First-principles data

r²SCAN+rVV10 gives a W atom (bonded to 6 C, and to W of the surface) of intact adsorbed W(CO)6 on pristine W(110) (coverage = 0.88/nm2) (remark: partly dissociated, with a bond stretched by over 18%; at best metastable, as a reacted form is lower) a min. W-C bond distance of 2.00 Å, a max. W-C bond distance of 2.59 Å, a length of the W–W bond to the surface of 2.71 Å and a height above the topmost non-hydrogen atom of the adsorbate-free surface of 2.3 Å.
transition-state theory with Eckart tunneling on PBE0-D3(BJ)//ωB97X-D3(BJ) gives the gas-phase ligand exchange MoHCp(CO)3 + AlCl3 → MoHCl(CO)3 + AlCpCl2 (remark: not checked against measurements; in ωB97M-V at 300 °C it's limited by the products' separation, so only an upper bound) a log10 of the high-pressure-limit rate constant (cm³ molecule⁻¹ s⁻¹) at 100 °C of -32.0, a log10 of the high-pressure-limit rate constant (cm³ molecule⁻¹ s⁻¹) at 200 °C of -26.8, a log10 of the high-pressure-limit rate constant (cm³ molecule⁻¹ s⁻¹) at 300 °C of -23.4 and a log10 of the high-pressure-limit rate constant (cm³ molecule⁻¹ s⁻¹) at 400 °C of -21.1.
DFT-PBEsol gives Si grain-boundary diffusion in fcc Rh along the Σ5 (310)[001] symmetric tilt boundary (remark: the same calculation in r2SCAN missed its lab check) an energy of Si in the substitutional position above its ground-state configuration there of 0.00 eV, a relative energy of the substitutional Si–vacancy pair on Rh sites, referenced to the most stable Si state there of 1.32 eV and an E(Si interstitial or interstitialcy) − E(most stable Si state there) of 0.08 eV.
r²SCAN+rVV10 predicts that the band of the Si-O stretch of OH bonded to Si (mixed with the Si-O stretch of O bonded to Hf and Si; 2 modes per cell) at the reacting site after the step O-H* + O-Hf(C5H5)(NMe2)2* → (O)2Hf(C5H5)(NMe2)* + HNMe2 (earlier: HfCp(NMe2)3 binds at O-H and loses NMe2 as HNMe2) on a-SiO2 surface at a coverage of 4.1 OH/nm² (1.5 nm² supercell) (remark: one small patch, and a learned potential made the glass; the product may have lower forms) has a ⟨d⟩ of the stretching bonds of 1.608 Å, a bond-parallel Cartesian force constant k_∥ between the two bonded atoms of 29.5 eV/Å² and a share of the assigned vibration in the band of 67 %.